Calculated properties

Compound  Case  Functional  Remark  Result
Zn–O cleavage by HCl(aq) in Zn(OH)(H$_{2}$O)$_{2}$–OSn(OH)$_{3}$ (In, Ga, Zn or Sn oxide model cluster, e.g. for IGZO or ITO)  3 more waters included explicitly, 1 mol dm⁻³ etchant with its components already associated, metal first takes up the new ligand  r2SCAN-D4/SMD//B3LYP-D4  this method missed its lab check; includes the metal's uptake of water; the metal may hold too few waters; forms with a further bridge, which can be much lower, were left out  reactant-complex free energy at 25 °C, referenced to the free reactants -135.8 kJ mol⁻¹; relative Gibbs energy of TS1 (Zn-Cl formation, 25 °C, separated reactants taken as zero) -128.8 kJ mol⁻¹; ΔG(INT) relative to isolated reactants (bond unbroken, new metal-bound group other than H₂O, T = 25 °C) -158.4 kJ mol⁻¹; Gibbs free energy change ΔG on going from the separated reactants to the second TS (Zn–O scission) at 25 °C -127.5 kJ mol⁻¹; relative Gibbs energy of the post-reaction complex (25 °C, separated reactants as zero) -157.8 kJ mol⁻¹
the aqueous cleavage of the Ge-Si bond of Ge(SiH3)(OH)2-SiH3 (a cluster model of SiGe) by water  6 further explicit waters, in pure water, direct path with no adduct  r2SCAN-D4/SMD//B3LYP-D4  this method missed its lab check  reactant-complex free energy at 25 °C, referenced to the free reactants 4.3 kJ mol⁻¹; ΔG‡(TS1) from separated reactants for Ge–O formation, Ge–Si cleavage and H transfer at 25 °C 138.7 kJ mol⁻¹; free energy at 25 °C of the bond-cleaved intermediate with a new group on the centre, relative to the isolated reactants 124.8 kJ mol⁻¹; relative Gibbs energy of the post-reaction complex (25 °C, separated reactants as zero) -14.1 kJ mol⁻¹
cleavage of the Si–N bond by aqueous OH⁻ in the SiF$_{3}$-NHCH$_{3}$ cluster model of SiCN  microsolvated by 3 extra waters, 1 mol/L etchant, associative route  r2SCAN-D4/SMD//B3LYP-D4  this method missed its lab check  reactant-complex free energy at 25 °C, referenced to the free reactants 31.8 kJ mol⁻¹; relative Gibbs energy of TS1 (Si-O formation, 25 °C, separated reactants taken as zero) 33.4 kJ mol⁻¹; free energy of intermediate 1 (adduct) at 25 °C with respect to the separated reactants 4.4 kJ mol⁻¹; ΔG of the second intermediate vs. separated reactants (adduct, 25 °C) -65.9 kJ mol⁻¹; Gibbs free energy change at 25 °C from the separated reactants to the third transition state (3 H transfers) -39.7 kJ mol⁻¹; Gibbs energy of the third reaction intermediate (adduct) minus the summed Gibbs energies of the individual reactants at 25 °C -76.8 kJ mol⁻¹
aqueous cleavage of the In-O bond of In(OH)2(H2O)-OZn(OH)(H2O)2 (a cluster model of an oxide of In, Ga, Zn or Sn, such as IGZO or ITO) by H2O2 (keeping its O-O bond)  3 additional explicit waters, etchant concentration 1 mol/L, via initial coordination of the entering group to the metal  r2SCAN-D4/SMD//B3LYP-D4  this method missed its lab check; includes the metal's uptake of water; the metal may hold too few waters; forms with a further bridge, which can be much lower, were left out  reactant-complex free energy at 25 °C, referenced to the free reactants -30.1 kJ mol⁻¹; relative Gibbs energy of TS1 (In-O formation, 25 °C, separated reactants taken as zero) -14.5 kJ mol⁻¹; relative free energy ΔG of IM1 at 25 °C (bond still intact, new ligand other than water at the metal centre, separated reactants taken as zero) -27.7 kJ mol⁻¹; ΔG(IM2) relative to isolated reactants (bond unbroken, new metal-bound group other than H₂O, T = 25 °C) -30.4 kJ mol⁻¹; ΔG(separated reactants → In-O cleavage TS3) at 25 °C -0.2 kJ mol⁻¹; relative Gibbs energy of the post-reaction complex (25 °C, separated reactants as zero) -20.5 kJ mol⁻¹
F⁻-mediated splitting of SiF$_{3}$-NHBH$_{2}$ (SiBN model cluster) at its Si–N bond under aqueous conditions  microsolvated by 3 extra waters, 1 mol/L etchant, associative route  DLPNO-CCSD(T)/CBS//B3LYP-D4 plus ωB97M-V/SMD solvation  this method missed its lab check  reactant-complex free energy at 25 °C, referenced to the free reactants 23.3 kJ mol⁻¹; free energy of intermediate 1 (adduct) at 25 °C with respect to the separated reactants -27.7 kJ mol⁻¹; Gibbs energy of the Si–O bond-forming transition state (TS2) at 25 °C measured from the reactants at infinite separation -6.9 kJ mol⁻¹; ΔG of the second intermediate vs. separated reactants (adduct, 25 °C) -9.4 kJ mol⁻¹; G$_{rel}$ of TS3 (breaking Si···N bond, 3 H transfers, zero at separated reactants, 25 °C) 61.2 kJ mol⁻¹; relative Gibbs energy of the post-reaction complex (25 °C, separated reactants as zero) -70.5 kJ mol⁻¹
Si(OH)$_{3}$-OPO(OH)$_{2}$ + H2O (NH$_{3}$-assisted) in aqueous solution, Si-O bond cleavage (phosphosilicate glass cluster model)  microsolvated by 3 extra waters, 1 mol/L etchant, associative route  r2SCAN-D4/SMD//B3LYP-D4  this method missed its lab check  reactant-complex free energy at 25 °C, referenced to the free reactants -73.3 kJ mol⁻¹; Gibbs free energy of the first transition state (Si-O bond formation and H transfer) relative to the separated reactants at 25 °C -25.5 kJ mol⁻¹; ΔG(separated reactants → intermediate adduct) at 25 °C -25.6 kJ mol⁻¹; relative Gibbs energy of the post-reaction complex (25 °C, separated reactants as zero) -69.8 kJ mol⁻¹
the aqueous cleavage of the Si-N bond of Si(OH)3-N(SiH3)2 (a cluster model of silicon nitride) by H3PO4  3 further explicit waters, etchant at 1 mol/L, associative path  ωB97M-V/SMD//B3LYP-D4  this method missed its lab check  reactant-complex free energy at 25 °C, referenced to the free reactants 15.6 kJ mol⁻¹
the aqueous cleavage of the Si-Si bond of Si(OH)F-Si on an edge of a ten-atom cage cut from silicon and capped with H, as on a (100) face (a cluster model of silicon) by NH2O⁻  3 further explicit waters, etchant at 1 mol/L, associative path  PBE0-D3(BJ)/SMD//B3LYP-D4  this method missed its lab check  reactant-complex free energy at 25 °C, referenced to the free reactants -33.0 kJ mol⁻¹; Gibbs free energy of the first transition state (Si-O bond formation and H transfer) relative to the separated reactants at 25 °C -5.1 kJ mol⁻¹; free energy of intermediate 1 (adduct) at 25 °C with respect to the separated reactants -31.6 kJ mol⁻¹; ΔG$_{TS2}$ (Si-Si breaking, T = 25 °C, relative to the free reactants) -14.3 kJ mol⁻¹; Gibbs energy of the 2nd intermediate with respect to the infinitely separated reactants at 25 °C (bond ruptured, new group attached to the centre) -23.9 kJ mol⁻¹; Gibbs free energy of TS3 (H transfer) relative to the separated reactants at 25 °C -21.8 kJ mol⁻¹